single Zr adatom on monolayer MoSe2 / r2SCAN+rVV10 (remark: this method missed its lab check on metal adatoms; one such structure, met by chance) / adsorption energy from the free atom, once it has entered or rearranged the surface -4.124 eV
one In atom on free-standing pristine monolayer 1H-MoS2, at 2% biaxial tension / r2SCAN+rVV10 (remark: not checked against measurements) / barrier to pass through the sheet from where it lands 5.58 eV
the aqueous cleavage of the Ge-O bond of GeH2(SiH3)-OH (a cluster model of SiGe) by HF, 3 further explicit waters, etchant at 1 mol/L, associative path / ωB97M-V/C-PCM//B3LYP-D4 (remark: this method missed its lab check) / log10 of the Eyring rate per bond in s⁻¹ (25 °C, 1 mol/L of etchant) 0.9
Zn segregated at the Σ9 (114)[1-10] symmetric tilt grain boundary in fcc Ir, 1 solute atom per 1.25 nm² / r2SCAN (remark: only its sign was checked against measurements; the parted cell's thin grains changed as it relaxed) / Rice-Wang change in the work of separation per solute atom (negative if embrittling) (solute left where the cleavage finds it) -0.58 eV / change in the work of separation per area (solute left where the cleavage finds it) -0.07 J/m²
Ge (Fd-3m), Cr on Ge's site at the Lomer edge dislocation, Burgers vector 1/2⟨110⟩, line along ⟨110⟩, glide plane (001), core structure: 5/7 ring, one defect per 16.1 Å of line / HSE06 on r2SCAN geometries (remark: the same calculation in r2SCAN missed its lab check in Si; an electronic state is unsure; the crystal between the cell's cores is strongly sheared) / binding energy to the dislocation (positive if they attract, Fermi level 12% of the way up the gap, charge -2 at the core and 0 in the bulk) 0.86 eV
amorphous gallium zinc oxide with an atomic Ga:Zn ratio of 1:1, 36 Ga atoms, melt-quench model no. 4, without defects / r2SCAN (remark: not checked against measurements; a learned potential made the glass) / mean initial-state Ga 1s binding-energy shift (of the 28 bonded to 4 O, relative to the mean of all) 0.01 eV / mean initial-state Ga 1s binding-energy shift (of the 8 bonded to 5 O, relative to the mean of all) -0.04 eV
gas-phase dissociative ionization e⁻ + AlMe2(iPr-amd) → AlMe(iPr-amd)⁺ + CH3 + 2 e⁻, iPr-amd: N,N'-diisopropylacetamidinato / ωB97M-V//ωB97X-D3(BJ) (remark: not checked against measurements) / thermochemical threshold energy at 0 K 8.43 eV
Ni solute at the fcc Rh Σ5 (001) twist grain boundary, solute on the Rh site 1.1 Å away from the interface plane, boundary area of 0.72 nm² per solute atom / r2SCAN (remark: this method missed its lab check) / segregation energy from a substitutional site in bulk Rh (negative if bound) -0.13 eV
hydroxylated wurtzite ZnO(10-10) with 3.0 on-top OH, 3.0 μ-OH and 3.0 H2O per square nanometre, Mo atom (in F6Mo; bonded to 6 F, and to O of the surface) of reacted MoF6 (turned into F6MoO (with O from the slab, on Zn)), adsorption density 0.75 nm⁻² / r2SCAN ΔSCF on r2SCAN+rVV10 geometries (remark: its lab check passed, but had no case like this; its calibration, in a metal, may not carry over; other products may be lower; less sure, as electrons probably drifted into a level that the hole pulls down; functionals disagree widely; less sure for a transition metal in a compound) / core-level Mo 3d5/2 binding energy (from the vacuum level of the adsorbate-free surface, calibrated to one measured line) 238.52 eV
periclase (MgO), vanadium substitutional on Mg, charge +3, atom: Mg with 6 O at 2.04 to 2.16 Å, 3.0 Å from the defect / PBEsol ΔSCF on r2SCAN geometries (remark: such values missed their lab check, which had only other elements; the frozen core may make Mg's shifts 10 to 20% too large) / core-level Mg 2p binding-energy shift (relative to the perfect crystal) 1.17 eV
baddeleyite-type HfO2, H-Sc pair (H_i–Sc_Hf), charge +1, spin 1/2, about C1 symmetry, nucleus: O with 2 Hf at 2.15 to 2.19 Å and 1 Sc at 2.27 Å, with the most spin / DD-PBE0 on HSE06 geometries / isotropic ¹⁷O hyperfine coupling a -42.3 MHz / axial ¹⁷O hyperfine coupling b (A∥ = a + 2b) -117 MHz / quadrupole coupling eQVzz/h of ¹⁷O -13.8 MHz / net spin on the atom (in its Voronoi cell) 0.785 electrons
non-crystalline In–Ga–Zn oxide with [In]:[Ga]:[Zn] = 2:1:3, O atom (neighbours Ga at 1.89 Å (which has 4 O), Zn at 1.96 Å (4 O), Zn at 2.07 Å (4 O), In at 2.38 Å (3 O); 3.18 Å from the defect) at an O vacancy (charge 0; the missing O was bonded to 2 In and 2 Zn; nearest metals In at 1.6 Å, Zn at 1.8 Å, In at 2.3 Å, Zn at 2.5 Å and Zn at 3.4 Å) / LAK with a full core hole on r2SCAN geometries (remark: such values missed their lab check; a learned potential made the glass) / shift of the onset of the O K-edge absorption (relative to the same atom without the defect) -0.22 eV / shift of the centroid of the O K-edge absorption (relative to the same atom without the defect) -0.01 eV